crystal  symmetry  theory  reflectance (450 nm) [%]  reflectance (550 nm) [%]  reflectance (633 nm) [%]  reflectance (650 nm) [%]
Ga5 Sn1 Sr2  Cmcm  r2SCAN  60  57  55  55
Au1 Ni1 Sn2  Pmmn  r2SCAN  61  64  66  67
MnCoPdAl  F-43m  r2SCAN  43  52  51  49
K8 Sr1 Te6  I-42m  r2SCAN+rVV10  14  10  10  13
Ba2 Lu1 O6 Re1  Fm-3m  r2SCAN  15  11  7  6
EuNi12B6  R-3m  r2SCAN  48  54  59  60
C2 Hf3 Sc1 Sn2  P3m1  r2SCAN  50  49  48  48
Al1 Au3 Zn2  Cmmm  r2SCAN  72  73  72  73
B1 Ca1 Cu1 N1  P4/nmm  r2SCAN  20  40  45  47
Ag5 Au1  P-62m  r2SCAN  79  90  92  92
Cu1 Ni1 Si1 Sr1  P-3m1  r2SCAN  42  54  58  58
Ni2 Sc1 Si2  P4/nmm  r2SCAN  45  42  49  49